{"formula": "InGaZnO4 (amorphous, quench rate = 270 K/ps)", "case": "O atom (neighbours Ga at 1.85 Å (which has 4 O), Ga at 1.85 Å (4 O), In at 2.26 Å (5 O); 2.37 Å from the defect) at an O vacancy (charge +2; the missing O was bonded to 2 Ga and 1 Zn; nearest metals Ga at 2.1 Å, Ga at 2.7 Å, Zn at 2.7 Å, Ga at 3.4 Å and Zn at 3.9 Å)", "xc": "r2SCAN with half a core hole", "remark": "such values missed their lab check; a learned potential made the glass", "O K-edge onset energy relative to that of the same atom in the defect-free cell [eV]": 0.20, "defect-induced shift of the same atom's O K-edge absorption centroid [eV]": 0.19}